V2RhGa (P4/mmm) was studied in DFT (r2SCAN), where its DOS near EF (about ±0.2 eV) equals 0.994 states/eV per atom, its direction-averaged ωp equals 5.583 eV, its bare in-plane plasma frequency ωp,ab equals 5.948 eV, its ωp ∥ c equals 4.769 eV, its ρ0λ averaged over transport directions equals 6.488 10⁻¹⁶ Ω m² and its bulk resistivity × MFP, basal plane equals 5.633 10⁻¹⁶ Ω m². Within WC, CaZnSi3 (I4mm) is found to have a DOS near EF (about ±0.2 eV) of 0.285 states/eV per atom.